DFT results

crystal & case & functional & remark & E(+1/0) − E$_{V}$, with E$_{V}$ of InAs [eV] & E(+1/-1) − E$_{V}$, with E$_{V}$ of InAs [eV] \\
\hline
H_i near HfO$_{2}$/In-terminated InAs(001) & 1.8 Å into the InAs from interface 1, the upper cation-terminated (001) face of InAs against HfO2, bonded to 1 O at charge +1, bonded to 1 In at charge -1 & HISS & one site in one model; one charge is only metastable; its depth differs with its charge; the same calculation in HSE06 missed its lab check & 2.61 & 1.52 \\